Calculated properties

[DFT-r2SCAN] Ba₂SiS₄ (Ama2, No. 40): formation energy = -1.84 eV atom⁻¹